Simulation summary

HSE predicts that an O vacancy decorated with NH near the interface of amorphous HfO<sub>2</sub> on amorphous In<sub>2</sub>O<sub>3</sub> (1.0 Å into the a-HfO<sub>2</sub> from interface 1) (remark: one site in one model; shallow levels aren't counted; the passivant doesn't stay bonded at the defect; its depth differs with its charge) has a stable charge with the Fermi level at the VBM of amorphous In2O3 of 4 e and a stable charge with the Fermi level at the CBM of amorphous In2O3 of 0.00 e.